SnGeSb4Te8 (C2/m), sheet, 2 layers | r2SCAN+rVV10 | calculated min. direct gap: 0.549 eV
LaScAgGa (F4̄3m), (110) surface, film thickness 10.1 Å | HSE06 | electron work function: 3.15 eV
Pd₈Bi₃P (Cm) | r2SCAN (remark: doubtful: the cell and its end members may not have kept one structure) | energy of mixing ΔE_mix (reference states: Pd₂P and Pd₂Bi, both in space group Cmc21): -12.43 meV atom⁻¹
Mg₂MnNi₃ (P6₃/mmc), (101̄0) surface, film thickness 4.2 Å | HISS | calculated E_gap: 0.00 eV
CaRu₂P₂ (I4/mmm), substitutional potassium on the calcium site, sublattice concentration 1/5 | TM | DOS near EF (about ±0.4 eV): 0.319 states/eV per atom
TeSO₄ (Ima2), (010) surface, film thickness 12.3 Å | BEEF-vdW (remark: doubtful: it includes the strain energy of another functional's geometry) | surface formation energy: 0.39 J m-2
Ti₂Ni₃PdSi₂Ge₂ (C2) | r2SCAN | D_calc: 6.909 g/cc | mean nearest-neighbour distance: 2.362 angstrom | unit-cell parameter a: 5.223 angstrom | lattice constant b: 10.22 angstrom | cell parameter along the c axis: 5.219 angstrom | β angle of the conventional unit cell: 91.20 deg
Na₂ZnGe₂Se₆ (Fmmm), substitutional arsenic on the selenium site (2-fold site), sublattice concentration 1/24 | PBEsol | substitution energy E_sub: 1.61 eV